Formula; Space group; System; Theory; Remark; Result
m-HfO₂; -; point defect Mo_Hf, charge +1, spin 1/2, about C1 symmetry; DFT-HSE06; -; "integrated spin density summed over all Hf sites 0.02 electrons; integrated spin density summed over all Mo sites 0.83 electrons; integrated spin density summed over all O sites 0.15 electrons"
Se interstitial defect inside an unsupported 2H-WSe₂ monolayer with 2% in-plane biaxial tensile strain; -; -; rev-vdW-DF2; such values missed their lab check; "(2+/+) thermodynamic transition level above the valence band edge -0.40 eV; (2+/+) thermodynamic transition level below the conduction band edge 1.76 eV; position of the +2/+1 defect transition level relative to E_vac -5.80 eV"
glassy TiSi₂O₆; -; one H2 molecule, at one cell's bottleneck, in a ring of 3 Ti, 4 Si and 7 O atoms, centred 2.22 Å from the nearest atom of the undisturbed glass, closest contact H to O 2.05 Å, at the transition state; r2SCAN+rVV10; a learned potential made the glass; "net AIM charge on the molecule 0.00 e; separation of the bonded atoms in the molecule 0.742 Å; maximum atomic displacement of the glass 0.16 Å; glass deformation energy E_def 0.08 eV"
an isolated pair of neutral Mn and Ag atoms; -; lowest electronic state found, spin-unrestricted; scalar-relativistic MP2; unlike r2SCAN's; 2M_S at R = 0.5 Å 4
α-Al₂O₃; -; point defect Nb_Al, charge -1, 3 unpaired electrons, no free-carrier scattering, 1e20 defects/cm³; PBEsol (partly with r2SCAN force constants) + T-matrix and Boltzmann transport; "the same calculation in r2SCAN missed its lab check on dopants that give free carriers; the defect's scattering is probably a little low; leaves out scattering by the defect's spin or reorientation"; "defect contribution to the mean phonon scattering rate at 2 THz 1.8 ns⁻¹; defect contribution to the mean phonon scattering rate at 3 THz 14 ns⁻¹; defect contribution to the mean phonon scattering rate at 4 THz 110 ns⁻¹; defect contribution to the mean phonon scattering rate at 6 THz 200 ns⁻¹; defect contribution to the mean phonon scattering rate at 8 THz 140 ns⁻¹; defect contribution to the mean phonon scattering rate at 12 THz 150 ns⁻¹"
gas-phase dissociation InMe2(nBu)⁻ → InMe2 + nBu⁻; -; -; ωB97M-V//ωB97X-D3(BJ); not checked against measurements; 0 K dissociation energy 2.86 eV
electron-impact dissociative attachment of SbClBr gas forming SbCl and Br⁻; -; -; r2SCAN-D4//ωB97X-D3(BJ); not checked against measurements; thermochemical threshold E_th(0 K) -0.55 eV
the reaction CH3CNHCH* → CH3CNHC* + H* on Ru(10-15); -; -; r2SCAN+rVV10//rev-vdW-DF2; not checked against measurements; ΔE of reaction with adsorbates at infinite separation -0.76 eV
clean Cu(111); -; "reaction Ti(NMe2)4 → C8H23N4Ti* + H* (by C-H scission; Ti(NMe2)4 = tetrakis(dimethylamido)titanium), 0.88 nm² cell, gas at 10 Pa"; transition-state theory on optB88-vdW//r2SCAN+rVV10; "r2SCAN+rVV10 missed its lab check on sticking probabilities; assumes that the H is carried off; crowded by its periodic images; with estimated vibrations"; "lg(r_net / s⁻¹) per site, competing pathways excluded, T = 150 °C -0.2; lg(r_net / s⁻¹) per site, competing pathways excluded, T = 250 °C -1.0; lg(r_net / s⁻¹) per site, competing pathways excluded, T = 350 °C -1.4; lg(r_net / s⁻¹) per site, competing pathways excluded, T = 450 °C -1.8"
Y in place of Hf paired with a vacancy of O at the 180° domain wall on (010) in polar orthorhombic (Pca21) Hf0.5Zr0.5O2; -; with the tetragonal pattern reversed and the polar layers in register, which is locally Pbca, cations ordered in planes that alternate along c, charge +1, defect at (0, 0, 0) and (0.25, -0.25, -0.25) of the non-polar parent's cell, 3-fold O site, one defect per 53 Å² of wall, wall moving with oxygen crossing the cation plane; LDA on r2SCAN+rVV10 geometries; "not checked against measurements; the defect partly reverses its neighbours; the defect changes its form as the wall passes; a layer can be half reversed, so the wall's places are only nominal; the defect's form is only metastable; a lower path may be missing; a well on the path isn't counted; an upper bound; uncorrected for its images' field, which can attract the wall"; "energy barrier for the domain wall to step through the defect in the easier direction 1.248 eV; E_a for the wall step through the defect, harder direction 1.270 eV; overall energy barrier for the domain wall to pass the defect, easier direction 1.310 eV; ΔE_barrier for the DW to pass the defect, overall, harder direction 1.471 eV"
O vacancy near the amorphous SiO₂/amorphous InGaZnO₄ interface (model 2); -; 2.3 Å into the amorphous InGaZnO4 from interface 1, total charge 0, reaction: the O vacancy + H2 → 2 H on its cations; DFT-HSE06; "one path at one site in one model; not checked against measurements"; "forward barrier height 0.94 eV; energy of the transition state relative to the final state 1.70 eV; total-energy change from initial to final state -0.75 eV"
zb-Al₀.₇₅Sc₀.₂₅N:Ca,Zr with Ca on 4.17% and Zr on 4.17% of cation sites; -; stress-free, one quasi-random Al32Sc12Zr2Ca2N48 cell; r2SCAN+rVV10; -; cell volume normalized per cation site 23.55 Å^3
trisilylamine adsorbed on bare Ir(111); -; coverage 0.98 per nm², reacted: split into Si3NH3 (on Ir) and 6 × H (on Ir), 6 Si-H bonds opened; r2SCAN+rVV10; -; "total Bader charge of the atoms originally in the adsorbate 2.64 e; work function change upon adsorption -0.96 eV"
fluorosilicate glass (SiOF) with 7 atomic percent fluorine (model composition Si₃₆F₈O₆₈); -; one Cl2 molecule, at one cell's bottleneck, in a ring of 11 Si and 11 O atoms, centred 2.14 Å from the nearest atom of the undisturbed glass, closest contact Cl to O 2.73 Å, at the transition state; r2SCAN+rVV10; the glass is a bond-switching model; "net AIM charge on the molecule 0.02 e; separation of the bonded atoms in the molecule 1.972 Å; maximum atomic displacement of the glass 2.07 Å; glass deformation energy E_def 1.09 eV; deformation energy E_def remaining after guest removal 0.31 eV"
GaN(10-10), with one F on each top Ga and one H on each top N; -; "band of the antisymmetric Ga-N stretch of NH bonded to three Ga (mixed with the skeletal bend at NH bonded to three Ga; skeletal bend at Ga bonded to F and three N; 11 modes per cell), 1.0 nm² cell"; r2SCAN+rVV10; "not checked against measurements; less sure, as it couples to atoms that were held"; IR intensity per cell with the field normal to the surface 0.8 km/mol
the gas-phase dissociative ionization e⁻ + SnCl3(NMe2) → SnCl3⁺ + NMe2 + 2 e⁻; -; -; B2GP-PLYP-D3(BJ)//ωB97X-D3(BJ); not checked against measurements; thermochemical threshold E_th(0 K) 11.21 eV
CH₃OH/NiSi₂(111) (Si-terminated); -; -; RPBE//rev-vdW-DF2; the same calculation in rev-vdW-DF2 missed its lab check; "energy of adsorption (negative = exothermic) 0.02 eV; formation energy relative to CH₄(g), H₂O(g) and H₂(g) 1.31 eV"
Σ57 (227)[1-10] symmetric tilt grain boundary in fcc Al; -; -; r2SCAN + Landauer transport; this method missed its lab check; "AR 0.310 fΩ m²; mean probability of electron backscattering at the interface 30.9 %; ballistic Landauer conductance per unit area 0.9968 ×10¹⁵ S/m²"
La/Al co-doped SrTiO₃ perovskite (1 La replacing Sr and 1 Al replacing Ti per 8 f.u.); -; one quasi-random cell, stress-free, space group P1, pseudocubic axes a ≤ b ≤ c, single domain at 0 K and fixed strain; r2SCAN+rVV10 with PBEsol's Born charges and ε∞; "this method missed its lab check; the cell is polar, so this may be a frozen ferroelectric's response; omits the quantum motion that keeps real SrTiO3 non-polar"; "large-signal permittivity along a over ±1 MV/cm 138; polarization change ΔP along a under 1 MV/cm applied in the dielectrically stiffer sense 11.63 μC/cm2; W_st (1 MV/cm, E ∥ a, stiffer sense) 4.83 J/cm³; field-induced polarization along a at 1 MV/cm (softer sense) 12.63 μC/cm2; dielectric energy density under 1 MV/cm applied in the more polarizable sense along a 5.13 J/cm³"
TiO₂ (rutile phase, 8-f.u. supercell, 1 Ti replaced with Hf); -; (110) film clamped to the lattice of IrO2, space group Imm2, the ideal rutile cell's axes a ≤ b; r2SCAN+rVV10; "not checked against measurements; functionals give different space groups; for one orientation of the dopants; the cell is polar, so this may be a frozen ferroelectric's response; undoped rutile TiO2 comes out much too soft; includes local shifts around the defects"; ionic polarization P_ion (nominal charges) 25.8 μC/cm2
rutile TiO₂; -; point defect Ru_Ti; r2SCAN with HSE06 band edges; "less sure for a partly filled d or f shell; the host's gap is unsure"; "(−/2−) thermodynamic transition level above the valence band edge 2.47 eV; (−/2−) thermodynamic transition level below the conduction band edge 0.91 eV"
the gas-phase dissociative electron attachment e⁻ + WF5(OiPr) → WF4(OiPr) + F⁻; -; -; B2GP-PLYP-D3(BJ)//ωB97X-D3(BJ); not checked against measurements; thermochemical threshold E_th(0 K) 1.68 eV
dissociative ionization of gas-phase MgClBr by electron impact to give MgBr⁺ + Cl + 2e⁻; -; -; CCSD(T)//ωB97X-D3(BJ); not checked against measurements; thermochemical threshold E_th(0 K) 12.33 eV
gas-phase reaction [Mg(OH)2]2 → 2 Mg(OH)2; -; -; ωB97M(2)//PBE0-D3(BJ); not checked against measurements; ΔH_diss at 298 K 287.0 kJ/mol
RuO₄ on H-terminated Si(111), all top-layer Si dangling bonds capped by H; -; coverage 0.87 per nm², reacted: split into Ru (on Si), 2 × OH (with H from the surface, on Si) and 2 × O (on Si), 4 Ru-O bonds opened; HSE06-D3//r2SCAN+rVV10; "not checked against measurements; other products may be lower"; reactive adsorption energy from the gas (negative if exothermic) -6.74 eV
ZrN (zirconium nitride); Fm3̄m, No. 225; free-standing wire, 0.62 nm across and running along [111],, 20 atoms per repeat, as Zr10N10; DFT-r2SCAN; "this method missed its lab check on elements' work functions; magnetic here, unlike the bulk, perhaps spuriously; counted from a Fermi level inside its gap"; Φ 3.12 eV
single Cu interstitial in amorphous sp² BN; -; charge +1, mean over cells' lowest sites; DFT-r2SCAN; "the glass is a bond-switching model; the guest binds to a flaw of the glass in some cells"; "Bader charge of Cu 0.61 e; net magnetic moment (spin) 0 μB"
a-Si₃N₄ with 4.3 NH₂/nm² and 4.3 NH/nm²; -; "bis(ethylcyclopentadienyl)ruthenium adsorbed on a full inhibitor layer of butyltrihydroxysilane (bound by Si(nBu)(OH)3 + NH2* → SiC4H11O3* + NH3; 3.4 per nm²), less one molecule per cell,, 1.16 nm² cell, gas at 10 Pa"; transition-state theory on rev-vdW-DF2//r2SCAN+rVV10; "not checked against measurements; one patch of a glass that a learned potential made; the reference layer relaxed to a lower form; the slab has a lower form; with estimated vibrations"; lg θ_eq for molecular adsorption at 250 °C, with no reactions considered -3.7
Ga on As's site near the interface of pseudomorphic Al0.25Ga0.75As on GaAs(001); -; 4.9 Å into the Al0.25Ga0.75As from interface 1, at a site bonded to 1 Al + 3 Ga; HISS; "one site in one model; the same calculation in HSE06 missed its lab check"; "thermodynamic charge-state transition energy (+1/0) from the valence band top of GaAs 0.04 eV; thermodynamic charge-state transition energy (0/-1) from the valence band top of GaAs 0.55 eV; thermodynamic charge-state transition energy (-1/-2) from the valence band top of GaAs 0.90 eV"
clean Mo(110); -; ordered monolayer of the carboxylic acid C13H10O2 (R-COOH → RCOO* + ½ H2, R = biphenyl-4-yl), 4.77 molecules per nm², 2 per cell; rev-vdW-DF2; -; "number of adsorbate–surface bonds averaged over the molecules 2.5 per molecule; average adsorbate–substrate bond length d(O–Mo) 2.19 Å"
cyclo[CH2CH2CH2CHCH] adsorbed on Si-terminated ZrSi2(021) (axes c < a < b); -; -; detailed balance with unit sticking on rev-vdW-DF2; this method missed its lab check on binding energies; "log10 of the desorption rate constant in s⁻¹ at 200 °C 4.5; log10 of the desorption rate constant in s⁻¹ at 300 °C 6.9; log10 of the desorption rate constant in s⁻¹ at 400 °C 8.5"
WOI₃(ads) → WI₃(ads) + O(ads) on Si-terminated tetragonal WSi₂(112); -; -; rev-vdW-DF2; "this method missed its lab check; the surface itself rearranges; the saddle has no imaginary mode on a rigid slab"; forward barrier E_a,fwd, referenced to the adsorbed reactant 0.24 eV